First-principles data

Calculations on PCl3 adsorbed on amorphous SiO₂ dried to 1.4 free OH per nm², with strained Si atoms exposed (lateral cell area: 1.45 nm²) with optB88-vdW//r2SCAN+rVV10 (remark: not checked against measurements; one patch of a glass that a learned potential made; the slab has a lower form) yield an E_ads of the molecule (negative = bound) of -0.76 eV.